Calculated properties

monoclinic HfO2, Sc-Zr pair (Sc_Hf–Zr_Hf), charge +1, spin 1, about C1 symmetry, nucleus: Hf with 7 O at 2.04 to 2.24 Å, 2.16 Å from the atom with the most spin / HSE06 / local spin population from Voronoi analysis -0.011 electrons / s-projected spin magnetization within the atom's PAW sphere -0.001 electrons / PAW-sphere p spin population of the atom -0.001 electrons / atomic d spin population ρd (PAW sphere) -0.012 electrons
wurtzite GaN [P63mc], B on Ga's site next to interstitial Ga, charge 0, spin 1/2, about Cs symmetry, nucleus: N with 1 B at 1.32 Å and 2 Ga at 1.88 Å, with the most spin / HSE06 / ¹⁴N isotropic hyperfine coupling constant 15.2 MHz / nitrogen-14 anisotropic hyperfine parameter (A∥ − a)/2 17.5 MHz / local spin population from Voronoi analysis 0.321 electrons / s-projected spin magnetization within the atom's PAW sphere 0.009 electrons / PAW-sphere p spin population of the atom 0.222 electrons
the gas-phase ligand exchange Ni(CH2CHCH2)Cp + SiH2I2 → NiCpI + SiH2ICH2CHCH2 / ωB97X-D3(BJ) / 298 K reaction entropy at 1 bar 31.3 J/(mol K) / zero-point vibrational energy contribution to the heat of reaction -1.7 kJ/mol
reaction of adsorbed Mo(OH)Cl4 with adsorbed H to form adsorbed MoCl4 and adsorbed H2O on the Si-terminated (110) facet of Mo5Si3 / harmonic transition-state theory on RPBE//rev-vdW-DF2 (remark: the barrier may be far too high, as the path may not begin at the reactant's lowest pose; only an estimate, as no saddle converged; further bonds break past the saddle) / log10 of the forward rate constant in s⁻¹ at 200 °C, per site at unit coverages -4.2 / log10 of the forward rate constant in s⁻¹ at 300 °C, per site at unit coverages -0.8 / log10 of the forward rate constant in s⁻¹ at 400 °C, per site at unit coverages 1.6
α-cristobalite SiO2(101) with 4.9 single silanols per nm², reaction O-Fe(iPr-amd)* + H2 → O-FeH* + HiPr-amd (co-reactant's ligand exchange; following O-H* + Fe(iPr-amd)2 → O-Fe(iPr-amd)* + HiPr-amd; the grafted Fe is bonded to one O and one OH of the surface; iPr-amd = N,N'-diisopropylacetamidinato), 1.63 nm² cell / r2SCAN+rVV10 / change in activation energy on including ZPE, with the adsorbed state as the initial state 0.04 eV / zero-point energy correction to the transition-state energy relative to the separated reactants 0.10 eV / change in zero-point energy on adsorption, before reaction 0.06 eV / ΔZPE of reaction (separated reactants → separated products) 0.22 eV
one-layer MoS2 with 2.9 S atoms per nm² replaced by F, recoil ejection of MoF from the surface, single trajectory, E_recoil = 11.29 eV, MoF with its bridging ligands kicked collectively along the outward normal, 3 Mo–S + 2 Mo–F + 1 F–Mo bonds to the surface, Mo depth 1.51 Å below the top atom, cell area 1.40 nm², 0 K, leaving fragment = kicked atoms + ligands still attached − any lost / r2SCAN molecular dynamics / sphere-integrated spin magnetization of the escaping fragment at 13.73 fs 0.00 Bohr magnetons / sphere-integrated spin magnetization of the escaping fragment at 28.15 fs 2.72 Bohr magnetons / sphere-integrated spin magnetization of the escaping fragment at 46.95 fs 3.09 Bohr magnetons / sphere-integrated spin magnetization of the escaping fragment at 65.55 fs 3.26 Bohr magnetons / sphere-integrated spin magnetization of the escaping fragment at 88.39 fs 3.02 Bohr magnetons / sphere-integrated spin magnetization of the escaping fragment at 108.01 fs 3.22 Bohr magnetons
hydroxylated anatase TiO2(001) slab with 4.7 terminally bound OH per nm² of surface, N atom (bonded to 2 H and C, and to Ti of the surface) of intact adsorbed BuNH2, areal coverage of 0.78 per square nanometer / r2SCAN+rVV10 (remark: the real surface's full reconstruction is left out; at best metastable, as a reacted form is lower) / bonded N–H distance 1.02 Å / bonded N–C distance 1.48 Å / N–Ti bond length to the surface 2.25 Å / perpendicular height above the outermost heavy atom of the adsorbate-free substrate 0.5 Å
Nb at the Σ11 (113)[1-10] symmetric tilt grain boundary in fcc Ir, one solute atom per 0.86 nm² / RPBE (remark: the same calculation in r2SCAN missed its lab check) / minimum segregation energy over all sites, relative to a substitutional site in bulk Ir (negative if bound) -0.09 eV
aqueous oxidation of the Ge-Ge bond of Ge(OGeH3)2(GeH3)-GeH3 (a cluster model of germanium under its native oxide) by peracetic acid, multistep oxidation in 1 M etchant with 3 extra explicit solvent waters / ωB97M-V/SMD//B3LYP-D4 (remark: this method missed its lab check; probably too high, as this functional overestimates saddles with a long O-O bond; ωB97M-V's barriers for Ge and SiGe are far above those from measured etch rates) / ΔG‡ at 25 °C (maximum rise in G from the reactants or any prior minimum) 97.4 kJ/mol / log10 of the per-bond transition state theory rate in s⁻¹ at 25 °C in 1 M etchant -4.3 / log10 k_Eyring (second order, per bond, k in L mol⁻¹ s⁻¹, dilute limit, 25 °C) -4.3
gas-phase protolysis Pt(CH3)3Cp + CH3CH2OH → Pt(CH3CH2O)(CH3)2Cp + CH4 / ωB97M-V//ωB97X-D3(BJ) (remark: this method missed its lab check on activation energies) / singlet TS enthalpy relative to isolated reactants (T = 298 K) 180.7 kJ/mol
bixbyite In2O3 [Ia-3], Rh on In's site, charge +2, spin 1, on the In site with 6 O at a mean 2.18 Å, about Ci symmetry, nucleus: O with 1 Rh at 1.87 Å and 3 In at 2.28 to 2.45 Å, 1.87 Å from the atom with the most spin, mean of 2 alike / DD-PBE0 on HSE06 geometries / isotropic ¹⁷O HFCC -11.6 MHz / uniaxial hyperfine constant b of the oxygen-17 nucleus (A∥ = a + 2b) 13.2 MHz / ¹⁷O nuclear quadrupole coupling e²Qq/h -2.83 MHz / local spin population from Voronoi analysis 0.311 electrons
α-Al2O3 [R-3c, #167], C-F pair (C_O–F_O), charge +1, spin 1, about C1 symmetry, nucleus: Al with 5 O at 1.82 to 2.09 Å and 1 C at 2.10 Å, 2.1 Å from the atom with the most spin / HSE06 (remark: the ground state is unsure; the sign means little, as η is near 1) / e²qQ/h of ²⁷Al -4.84 MHz / quadrupolar asymmetry parameter ηQ 0.94
surface reaction of acac ligands with adsorbed CH3OH to adsorbed Hacac and CH3O on Rh(100), Hacac: acetylacetone (enol), acac: acetylacetonate / harmonic transition-state theory on RPBE//rev-vdW-DF2 (remark: close to its periodic image, so may depend on the cell's size) / log10 of the reverse rate coefficient in s⁻¹ per surface site at 300 °C, for unit coverages of the reacting species 7.7
amorphous In-Zn oxide (In:Zn = 2:1), Zn atom (neighbours O at 1.93, 2.04 and 2.11 Å; H at 1.70 Å; nearest metal Zn at 2.73 Å; 1.7 Å from the defect) at an O vacancy holding one H (charge +1; as H on metal; the missing O was bonded to 1 In and 2 Zn; nearest metals Zn at 1.9 Å, In at 1.9 Å, Zn at 2.4 Å, In at 3.4 Å and In at 3.5 Å) / r2SCAN (remark: not checked against measurements; a learned potential made the glass; without the cell's charged background, about 0.2 eV higher per unit of positive charge; with the core hole its sign may differ) / initial-state Zn 1s core-level binding energy shift relative to the Zn average in the defect-free film 1.12 eV / initial-state Zn 1s core-level shift (CLS) from the same atom's binding energy in the pristine structure 0.87 eV
amorphous InGaZnO4 with 6.9 OH per nm², band of the rock of CH3 bonded to Ga (mixed with the Ga-O stretch of OH bonded to Ga; the lower in wavenumber of 2 such; 2 modes per cell) at the reacting site before the step O-GaMe2* + H2O → O-GaMe(OH)* + CH4 (earlier: GaMe3 binds at O-H and loses Me as CH4), 1.2 nm² cell / PBEsol (remark: not checked against measurements; one small patch, and a learned potential made the glass; noisy force constants; rough, from few k-points) / per-cell infrared absorption intensity summed over x and y in the surface plane 17 km/mol
β-Si3N4(0001) with 6.0 NH2 and 6.0 NH per nm², reaction N-SiH(NMe2)2* + NH2 → N-SiH(NMe2)(NMeCH2)* + NH3 (hydrogen abstraction by a radical; following N-H* + SiH(NMe2)3 → N-SiH(NMe2)2* + HNMe2; the grafted Si is bonded to one NH of the surface), 1.50 nm² cell / r2SCAN+rVV10 (remark: charges from the smooth valence density) / AIM charge of the reacting C atom in the transition structure 0.33 e / AIM charge of the reacting H atom in the transition structure 0.16 e / AIM charge of the reacting N atom in the transition structure -0.97 e
HCOO adsorbed on Mo(321) precovered with 3.0 (CH3)3CN per nm², 1.67 nm² cell / r2SCAN+rVV10//rev-vdW-DF2 (remark: the same calculation in rev-vdW-DF2 missed its lab check on clean surfaces; the layer rearranges into a higher form than its reference, and a lower one may exist; the layer has a lower arrangement that the search missed; the search may have missed a lower arrangement of the layer; the clean surface's cell may differ in width) / change in adsorbate binding energy from the clean surface (positive = weakened, negative = strengthened) 0.17 eV
4H-SiC(0001), with one OH on each top Si atom, ordered monolayer of the aminosilane C8H21NSi (O-H* + R-SiMe2(NMe2) → O-SiMe2R* + HNMe2, R = butyl), 2.44 molecules per square nanometre, with 1 in the computational cell / BEEF-vdW on rev-vdW-DF2 geometries (remark: not checked against measurements; on the hexagonally stacked one of this polytype's two terraces) / monolayer formation energy per molecule from the uncoated substrate and the vapor (negative values favorable) -0.08 eV
gaseous GaBr3(SMe2), name: tribromo(dimethyl sulfide)gallium / binary-encounter-Bethe (BEB) theory on G0W0 levels//ωB97X-D3(BJ) (remark: not checked against measurements) / total ionization cross section at an incident electron energy of 100 eV 24.0 Å² / total ionization cross section at an incident electron energy of 200 eV 18.5 Å² / total ionization cross section at an incident electron energy of 500 eV 10.7 Å² / total ionization cross section at an incident electron energy of 1000 eV 6.51 Å²
Pt_1 on Ru(10-10) / PBEsol / dTS(ad–Ru), shortest, lowest-barrier hop 2.39 Å / saddle-point height over the outermost atom of the clean surface, lowest-energy hopping path 1.55 Å / Bader charge at the transition state for the most favourable hop -0.40 e / abs(ms) of the adatom from Hirshfeld partitioning, saddle point of the lowest-barrier hop 0.00 Bohr magnetons
amorphous oxide with a metal composition of In:Ga:Zn = 2:1:3, Zn atom (bonded to 4 O; 3.64 Å from the defect) at an O vacancy (charge 0; the missing O was bonded to 2 In and 2 Zn; nearest metals In at 1.3 Å, Zn at 2.1 Å, In at 2.4 Å, Zn at 3.1 Å and Zn at 3.1 Å) / HSE06 on r2SCAN geometries (remark: such values missed their lab check; a learned potential made the glass; the sign means little, as η is near 1) / ⁶⁷Zn quadrupolar coupling constant C_Q -15.2 MHz
GaAs, O-vacancy pair (O_As–V_As), total magnetization (μB): 1 for q = +1, 0 for q = 0, metastable minimum for q = +1 / r2SCAN (remark: one charge is never the lowest (negative U); this method missed its lab check) / (+/0) donor level above the valence band 0.18 eV / donor ionization energy (+/0) 0.77 eV